UAsTe (100) surface (P4/nmm), film 6.1 angstroms in thickness | LDA | density of states within about 0.2 eV of the Fermi energy 2.863 states/eV per atom | spin polarisation near the Fermi level 97.32 % | maximum site-projected spin moment 2.188 Bohr magnetons
Sc3Pt2In (101) surface (P4/mmm), film 12.6 angstroms in thickness | r2SCAN | density of states within about 0.2 eV of the Fermi energy 0.543 states/eV per atom
Zr3RhPd2Al3 (P-62m), (10-10) surface, 18.5 Å film | r2SCAN | density of states within about 0.2 eV of the Fermi energy 0.655 states/eV per atom
TiAgIn (C2/m) | r2SCAN | density of states within about 0.2 eV of the Fermi energy 0.447 states/eV per atom | spin polarisation near the Fermi level 21.41 % | maximum site-projected spin moment 0.965 Bohr magnetons
Pd4Au3 (Immm), (010) surface, 5.9 Å film | HSE06 | density of states within about 0.2 eV of the Fermi energy 0.485 states/eV per atom
Zr2Ni7 (C2/m) | PBEsol | density of states within about 0.2 eV of the Fermi energy 0.853 states/eV per atom
ZrAgAl, film with its surfaces parallel to the (100) planes, thickness ~11 Å, Cu replacing the outermost Ag atoms | HSE06 | density of states within about 0.2 eV of the Fermi energy 0.535 states/eV per atom
Pu2Pd2In (100) surface (P4/mbm), film 3.7 angstroms in thickness | PBEsol+SOC (remark: not the ground state) | density of states within about 0.2 eV of the Fermi energy 3.302 states/eV per atom | maximum site-projected spin moment 5.022 Bohr magnetons
Ba5Ca (10-10) surface (P-62m), film 6.4 angstroms in thickness | r2SCAN (remark: doubtful: the cells may differ in a second way, such as a distortion that only some of them made, so their differences needn't come from the stated change) | density of states within about 0.2 eV of the Fermi energy 1.829 states/eV per atom
W3RuIr2 (P4/mmm) | PBEsol | density of states within about 0.2 eV of the Fermi energy 0.653 states/eV per atom
V3Te2 (I4/mmm), 2D slab, 3-layer stack | HSE06+D3(BJ) | density of states within about 0.2 eV of the Fermi energy 0.553 states/eV per atom
Pt3Si (010) surface (C2/m), film 11.7 angstroms in thickness | PBEsol | density of states within about 0.2 eV of the Fermi energy 0.533 states/eV per atom
Mg2Ir2Si (P4/mbm) | r²SCAN+SOC | density of states within about 0.2 eV of the Fermi energy 0.450 states/eV per atom
Mg2PdSn2 (I41/amd) | HISS | density of states within about 0.2 eV of the Fermi energy 0.173 states/eV per atom
TiTaNiAu (110) surface (P4mm), film 9.0 angstroms in thickness | HISS | density of states within about 0.2 eV of the Fermi energy 0.489 states/eV per atom
Ti6CO2 (001) surface (Pnnm), film 4.4 angstroms in thickness | r²SCAN+D3(BJ)-ATM | density of states within about 0.2 eV of the Fermi energy 0.765 states/eV per atom